Computed values

Formula & Theory & Heat of formation [eV/atom] \\
\hline
A15 Ti$_3$Au & HSEsol & -0.38 \\